[DFT (r2SCAN)] MgYScPd₃ [I4/mmm]: incompressibility = 103 GPa
[PET-OMat-S (machine-learned potential)] CaAgGe2 [P21/m]: incompressibility = 54 GPa